Computed values

(11-20) CNTaTi surface (space group R3m, #160), 4.6 Å thick by GGA-PBEsol → mean nearest-neighbour distance 2.086 Å, film thickness t from the outermost nuclear positions 3.179 Å, shortest interatomic distance d_min 2.021 Å
thortveitite-type indium digermanate (space group C2/m, #12), substitutional N on the O site (NO) (site 2 of 3), 4.76% N doping by GGA-PBE (remark: doubtful) → maximum site-projected spin moment 0.295 μ_B
(10-10) tantalum(III) nitride surface (space group P63/mmc, #194), 7.5 Å thick by GGA-PBEsol → γ_surf 2.49 J/m²
ordered W0.5Mo0.5Te2, two-dimensional structure by rev-vdW-DF2 → ionization potential 5.01 eV